Computed values

Compound, Case, Functional, Remark, Theoretical Ē_IB − E_VBM of the lowest in-gap impurity band [eV], "Theoretical bottom of the lowest impurity band in the gap, above the valence band edge [eV]", Theoretical top of the lowest impurity band in the gap above the valence band edge [eV], Filling of the lowest impurity band in the gap [%], I character of the lowest in-gap impurity band [%], Projection onto I's neighbours of the lowest-lying in-gap impurity band [%]
In2O3 (Ia-3) doped with iodine to 9.5×10²⁰ cm⁻³ (2.08% of the oxygen sites), "neutral dopants in a periodic supercell, undoped r2SCAN lattice parameters, without SOC", LAK on r²SCAN geometries, not checked against measurements, 0.15, 0.10, 0.18, 100, 20, 4